{"formula": "Ca2LuRuO6", "sg": "P21/c", "xc": "r²SCAN", "rms displacement along one axis at 0 K (Ca) [Å]": 0.049, "rms displacement along one axis at 0 K (Lu) [Å]": 0.029, "rms displacement along one axis at 0 K (Ru) [Å]": 0.029, "rms displacement along one axis at 0 K (O) [Å]": 0.057}
{"formula": "SrCu2S2", "sg": "Pnma, no. 62", "xc": "r²SCAN", "rms displacement along one axis at 0 K (Sr) [Å]": 0.043, "rms displacement along one axis at 0 K (Cu) [Å]": 0.053, "rms displacement along one axis at 0 K (S) [Å]": 0.051}